- GaMe3 adsorbed on bare α-quartz SiO2(0001), closed by siloxane bridges, not dissociated, surface concentration 0.70E14 cm-2: HSE06-D3//r2SCAN+rVV10 (remark: not checked against measurements) E_ad (negative values indicate attraction to the surface) -0.56 eV
- Hf(NEt2)4 adsorbed on amorphous Al2O3 with 7.2 OH per nm², not dissociated, surface concentration 0.45E14 cm-2: rev-vdW-DF2//r2SCAN+rVV10 (remark: not checked against measurements; one small patch, and a learned potential made the glass; the surface is metastable, as it has a lower form; at best metastable, as a reacted form is lower in r2SCAN+rVV10) E_ad (negative values indicate attraction to the surface) -1.09 eV
- SiH2Cl2 at the mono-Cl-terminated Si(111) surface, one Cl per topmost Si, not dissociated, surface concentration 0.87E14 cm-2: r2SCAN+rVV10 (remark: not checked against measurements) E_ad (negative values indicate attraction to the surface) -0.25 eV
- imidazole adsorbed on amorphous HfO2 with 6.7 OH per nm², not dissociated, surface concentration 0.84E14 cm-2: ωB97M-V//r2SCAN+rVV10 (remark: not checked against measurements; one small patch, and a learned potential made the glass) E_ad (negative values indicate attraction to the surface) -1.63 eV
- H/m-ZrO2(001), hydroxylated, 7.5 bridging OH nm⁻², 0.93/nm² coverage: r2SCAN+rVV10 (remark: not checked against measurements) E_ad (negative values indicate attraction to the surface) -0.87 eV, adsorption energy relative to ½ H2 1.46 eV
- c-[C(CH(CH3)2)CH2CH2C(CH3)CHCH] adsorbed on Ru(10-15): RPBE//rev-vdW-DF2 (remark: the same calculation in rev-vdW-DF2 missed its lab check) adsorption energy, with more negative values meaning stronger binding -1.09 eV, E_f (vs. CH4(g), H2(g)) 9.07 eV
- HCl on unpassivated, bare Ir(111), not dissociated, surface concentration 0.98E14 cm-2: rev-vdW-DF2 (remark: the same calculation in r2SCAN+rVV10 missed its lab check; at best metastable, as a reacted form is lower in r2SCAN+rVV10) E_ad (negative values indicate attraction to the surface) -0.24 eV
- 3-hexyne adsorbed on bare α-MoO3(010), coverage 0.77 per nm², intact: HSE06-D3//r2SCAN+rVV10 (remark: electrons probably enter the slab's conduction band, so it's sensitive to the cell and method; a bond of the surface opens) E_ad (negative values indicate attraction to the surface) -1.39 eV